BaAsF<sub>10</sub>B (Pnma); r2SCAN with spin–orbit coupling; spin splitting of the valence band 0.00 meV; valence-band spin-splitting coefficient α 0.00 eV Å; conduction-band spin splitting 0.00 meV; k-linear conduction-band spin-splitting coefficient 0.00 eV Å
Cd<sub>2</sub>BaF<sub>6</sub> (P-31m); r2SCAN with spin–orbit coupling; spin splitting of the valence band 0.00 meV; valence-band spin-splitting coefficient α 0.00 eV Å; conduction-band spin splitting 0.00 meV; k-linear conduction-band spin-splitting coefficient 0.00 eV Å
Te<sub>2</sub>SO<sub>7</sub> (Pmn2<sub>1</sub>); r2SCAN with spin–orbit coupling; spin splitting of the valence band 1 meV; valence-band spin-splitting coefficient α 0.06 eV Å; conduction-band spin splitting 4 meV
SnBr<sub>2</sub> (Pnma); r2SCAN with spin–orbit coupling; spin splitting of the valence band 0.00 meV; valence-band spin-splitting coefficient α 0.00 eV Å; conduction-band spin splitting 0.00 meV; k-linear conduction-band spin-splitting coefficient 0.00 eV Å
Na<sub>5</sub>At<sub>4</sub>Cl (I4/mmm); r2SCAN with spin–orbit coupling; spin splitting of the valence band 0.00 meV; valence-band spin-splitting coefficient α 0.00 eV Å; conduction-band spin splitting 0.00 meV; k-linear conduction-band spin-splitting coefficient 0.00 eV Å
PtSeS (C2/m); r2SCAN with spin–orbit coupling; spin splitting of the valence band 0.00 meV; valence-band spin-splitting coefficient α 0.00 eV Å; conduction-band spin splitting 0.00 meV; k-linear conduction-band spin-splitting coefficient 0.00 eV Å
La<sub>2</sub>Si<sub>2</sub>O<sub>7</sub> (P1); r2SCAN with spin–orbit coupling; spin splitting of the valence band 5 meV; valence-band spin-splitting coefficient α 0.06 eV Å; conduction-band spin splitting 5 meV
RhIn<sub>7</sub>GeO<sub>8</sub> (F-43m); r2SCAN with spin–orbit coupling; spin splitting of the valence band 0.00 meV; conduction-band spin splitting 0.00 meV
TlF<sub>5</sub> (Cm); r2SCAN with spin–orbit coupling; spin splitting of the valence band 0.00 meV; conduction-band spin splitting 0.00 meV
C<sub>6</sub>O<sub>10</sub>N<sub>10</sub>F<sub>2</sub> (P2<sub>1</sub>/c); r2SCAN with spin–orbit coupling; spin splitting of the valence band 0.00 meV; valence-band spin-splitting coefficient α 0.00 eV Å; conduction-band spin splitting 0.00 meV; k-linear conduction-band spin-splitting coefficient 0.00 eV Å
GaRb<sub>2</sub>CsAs<sub>2</sub> (Ibam); r2SCAN with spin–orbit coupling; spin splitting of the valence band 0.00 meV; valence-band spin-splitting coefficient α 0.00 eV Å; conduction-band spin splitting 0.00 meV; k-linear conduction-band spin-splitting coefficient 0.00 eV Å
PbC<sub>12</sub>N<sub>4</sub>H<sub>10</sub>Br<sub>2</sub> (P-1); r2SCAN with spin–orbit coupling; spin splitting of the valence band 0.00 meV; valence-band spin-splitting coefficient α 0.00 eV Å; conduction-band spin splitting 0.00 meV; k-linear conduction-band spin-splitting coefficient 0.00 eV Å